{"compound": "CuScSe₂", "space_group": "P3m1, #156", "system": "temperature: 300", "method": "Boltzmann equation in PET-MAD, on a structure that the potential relaxed and DFT didn't", "directionally averaged lattice contribution to the thermal conductivity at 300 K (MLFF + BTE) [W m-1 K-1]": 3.98, "MLIP-BTE lattice thermal conductivity κL in the best-conducting direction at 300 K [W m-1 K-1]": 4.46, "smallest principal value of the MLIP-based BTE lattice thermal conductivity tensor at 300 K [W m-1 K-1]": 3.01, "max-to-min anisotropy ratio of the phonon thermal conductivity at 300 K from BTE calculations with a machine-learned force field": 1.48, "directionally averaged lattice thermal conductivity κL of the isotopically pure crystal at 300 K from the phonon BTE with an ML potential [W m-1 K-1]": 4.00, "average phonon linewidth as a percentage of frequency at 300 K from a BTE calculation with a machine learning potential (MLP) [%]": 2.98}
{"compound": "HoSn₆V₆", "space_group": "P6/mmm, #191", "method": "r2SCAN", "r2SCAN electron-phonon resistivity at 300 K in the lowest-resistivity direction [micro-ohm cm]": 70.50}